According to PBE, KO2Sc (R-3m, No. 166) (-3% [1-100] uniaxial strain) has a calculated minimum direct band gap of 4.099 eV.
According to HSE06@PBE, a sheet of In3GaSe3S has a calculated minimum direct band gap of 2.743 eV.